Calculated properties

RPBE on r²SCAN geometries run on an extra Zn atom in amorphous Ti37Al27C36, relaxed from the largest voids, mean over sites (remark: not checked against measurements; a learned potential made the glass; the glass settled further at some sites) finished: dissolution energy relative to bulk Zn = 0.50 eV
RPBE on r²SCAN geometries run on titanium silicocarbide (Ti3SiC2) (P63/mmc, #194), W on the Si site (W_Si) (remark: not checked against measurements) finished: dissolution energy of W with elemental bulk W and Si as reference states = 2.11 eV
r²SCAN+rVV10 on r²SCAN geometries run on an extra Ru atom in amorphous TiO2, charge +4, Fermi level at mid-gap, mean over cells' lowest sites (remark: not checked against measurements; a learned potential made the glass) finished: dissolution energy relative to bulk Ru = -0.73 eV, E_sol vs. isolated Ru atom = -7.40 eV
HSE06 on r²SCAN geometries run on Pb interstitial in a-InGaZnO4, charge state q = +2, electron chemical potential at midgap, average over the cells' most stable sites (remark: not checked against measurements; a learned potential made the glass) finished: E_sol vs. isolated Pb atom = -4.76 eV